Calculated properties

optB88-vdW predicts that a substitutional N impurity at the O site (N_O) (5-fold site) in perovskite CaMnO3 in No. 62 (N doping level: 4.17%) (remark: not the ground state) has a total spin moment per cell of 23 μ_B and a highest spin moment of any atom of 2.693 μ_B.

PBE predicts that trigonal ordered GaP0.5As0.5(11-20) surface in No. 156 (t_film = 3.9 Å) has a VBM depth below vacuum of 5.65 eV.